r2SCAN meta-GGA gives delafossite silver aluminum oxide in R-3m a specific heat (300 K) of 0.444 J/g·K.
r2SCAN+rVV10 gives zinc-blende gallium antimonide a specific heat (300 K) of 0.249 J/g·K.
r2SCAN meta-GGA predicts that InAl3P4 in P-43m has a specific heat (300 K) of 0.528 J/g·K.
r2SCAN meta-GGA gives BaTi6O13 (barium hexatitanate) in P-1 a specific heat (300 K) of 0.599 J/g·K.